Calculated properties

boron nitride in F-43m, cubic, antisite boron on the nitrogen sublattice (BN), in its lowest form at each charge by r2SCAN (remark: not checked against measurements) → relaxation volume in charge state -1 with the Fermi level at the valence band maximum 4.9 Å³, relaxation volume for q = -1, EF at the CBM 4.3 Å³, dE_f/dε_∥ ((001) biaxial strain, tension positive, charge state -1, EF = E_VBM) -187 meV/%, strain derivative of the defect formation energy for uniaxial stress along [110] (tensile strain positive), charge state -1, EF at the VBM, minimum over defect orientations -117 meV/%, maximum strain derivative of the defect formation energy over orientations, uniaxial tension along [110], charge state -1, Fermi level at the VBM -71 meV/%
monoclinic gallium oxide, carbon–titanium defect pair (CO–TiGa), in its lowest form at each charge by DD-r2SCAN (remark: not checked against measurements) → relaxation volume in charge state +1 with the Fermi level at the valence band maximum 6.0 Å³, relaxation volume for q = +1, EF at the CBM 13.2 Å³, dE_f/dε_∥ ((001) biaxial strain, tension positive, charge state +1, EF = E_VBM) -242 meV/%, strain derivative of the defect formation energy under uniaxial tension along [100], charge state +1, Fermi level at the VBM -113 meV/%
monoclinic HfO2 in P21/c, F on O's site next to N on O's site, in its lowest form at each charge by HSE06 (remark: not checked against measurements) → defect relaxation volume for q = 0 1.9 Å³, biaxial strain coefficient of the formation energy, (001) plane, tensile strain positive, charge state q = 0 -36 meV/%, strain derivative of the defect formation energy under uniaxial tension along [100], charge state 0 -24 meV/%
diamond cubic silicon, boron–vacancy defect pair (BSi–VSi), in its lowest form at each charge by r2SCAN (remark: the spin is unsure) → relaxation volume in charge state -1 with the Fermi level at the valence band maximum -20.9 Å³, relaxation volume for q = -1, EF at the CBM -18.0 Å³, dE_f/dε_∥ ((001) biaxial strain, tension positive, charge state -1, EF = E_VBM) 160 meV/%, strain derivative of the defect formation energy for uniaxial stress along [110] (tensile strain positive), charge state -1, EF at the VBM, minimum over defect orientations 53 meV/%, maximum strain derivative of the defect formation energy over orientations, uniaxial tension along [110], charge state -1, Fermi level at the VBM 97 meV/%
fcc iridium, substitutional cobalt dopant (CoIr) by r2SCAN (remark: the same calculation in PBEsol missed its lab check) → trace of the relaxation volume tensor -2.3 Å³, dE_f/dε for biaxial strain in the (111) plane, tension positive 82 meV/%, strain coefficient of the formation energy for uniaxial stress along [100], tension positive 24 meV/%
IGZO in P2/m, monoclinic, sulfur interstitial defect (S_i), with its cations ordered, in the lowest form on its migration path by PBEsol (remark: a rival form or path lies close; not checked against measurements) → defect relaxation volume for q = 0 20.5 Å³
c-indium oxide, silicon–vacancy defect pair (SiIn–VO), in its lowest form at each charge by DD-r2SCAN (remark: not checked against measurements) → relaxation volume in charge state +3 with the Fermi level at the valence band maximum -3.5 Å³, relaxation volume for q = +3, EF at the CBM 13.6 Å³, lowest (most negative or least positive) strain derivative of the formation energy among defect orientations, (001) biaxial tension, charge state +3, Fermi level at the valence band maximum 5 meV/%, maximum dE_f/dε over defect orientations for biaxial tensile strain in the (001) plane, q = +3, EF at the VBM 69 meV/%, strain derivative of the defect formation energy for uniaxial stress along [110] (tensile strain positive), charge state +3, EF at the VBM, minimum over defect orientations -54 meV/%, maximum strain derivative of the defect formation energy over orientations, uniaxial tension along [110], charge state +3, Fermi level at the VBM 91 meV/%
hexagonal La2O3 in P-3m1, Bi on La's site, in its lowest form at each charge by DD-r2SCAN (remark: not checked against measurements) → defect relaxation volume for q = 0 -0.3 Å³, biaxial strain coefficient of the formation energy, (001) plane, tensile strain positive, charge state q = 0 16 meV/%, strain derivative of the defect formation energy under uniaxial tension along [100], charge state 0 3 meV/%
copper dialuminide in I4/mcm, tetragonal, copper-site gallium (GaCu) by r2SCAN → point-defect relaxation volume from a 192-site supercell calculation 7.3 Å³, d_min(defect–Cu) 2.38 Å, net atomic charge of the Ga defect atom from Bader analysis -1.63 e
alpha-alumina in R-3c, rhombohedral, helium interstitial defect (He_i), in the lowest form on its migration path by PBEsol (remark: not checked against measurements) → defect relaxation volume for q = 0 3.0 Å³
wurtzite GaN in P63mc, P on N's site next to interstitial N, in its lowest form at each charge by r2SCAN (remark: not checked against measurements) → relaxation volume in charge state -1 with the Fermi level at the valence band maximum 22.8 Å³, relaxation volume for q = -1, EF at the CBM 17.1 Å³, dE_f/dε_∥ ((001) biaxial strain, tension positive, charge state -1, EF = E_VBM) -441 meV/%, strain derivative of the defect formation energy for uniaxial stress along [100] (tensile strain positive), charge state -1, EF at the VBM, minimum over defect orientations -157 meV/%, maximum strain derivative of the defect formation energy over orientations, uniaxial tension along [100], charge state -1, Fermi level at the VBM -140 meV/%
ZB gallium arsenide, copper–hydrogen defect pair (Cu_Ga–H_i), in its lowest form at each charge by DD-r2SCAN → relaxation volume in charge state -1 with the Fermi level at the valence band maximum 5.0 Å³, relaxation volume for q = -1, EF at the CBM -13.2 Å³, dE_f/dε_∥ ((001) biaxial strain, tension positive, charge state -1, EF = E_VBM) -27 meV/%, strain derivative of the defect formation energy under uniaxial tension along [110], charge state -1, Fermi level at the VBM -13 meV/%
4H-SiC in P63mc, Tc on Si's site, in its lowest form at each charge by r2SCAN (remark: not checked against measurements) → relaxation volume in charge state -1 with the Fermi level at the valence band maximum 6.8 Å³, relaxation volume for q = -1, EF at the CBM 6.4 Å³, dE_f/dε_∥ ((001) biaxial strain, tension positive, charge state -1, EF = E_VBM) -147 meV/%, strain derivative of the defect formation energy under uniaxial tension along [100], charge state -1, Fermi level at the VBM -59 meV/%
Ge in Fd-3m, Ti on Ge's site at the intrinsic stacking fault on (111), charge 0 by r2SCAN (VASP) → ΔV_rel at a site remote from the fault plane 7.1 Å³
wurtzite aluminum nitride in P63mc, hexagonal, aluminum-site arsenic (AsAl), in its lowest form at each charge by r2SCAN (remark: not checked against measurements) → relaxation volume in charge state -2 with the Fermi level at the valence band maximum 14.3 Å³, relaxation volume for q = -2, EF at the CBM 0.8 Å³, dE_f/dε_∥ ((001) biaxial strain, tension positive, charge state -2, EF = E_VBM) -395 meV/%, strain derivative of the defect formation energy for uniaxial stress along [100] (tensile strain positive), charge state -2, EF at the VBM, minimum over defect orientations -160 meV/%, maximum strain derivative of the defect formation energy over orientations, uniaxial tension along [100], charge state -2, Fermi level at the VBM -103 meV/%
hcp Ru in P63/mmc, Zr on Ru's site by RPBE (remark: the same calculation in PBEsol missed its lab check) → trace of the relaxation volume tensor 7.1 Å³, dE_f/dε for biaxial strain in the (001) plane, tension positive -156 meV/%, strain coefficient of the formation energy for uniaxial stress along [100], tension positive -58 meV/%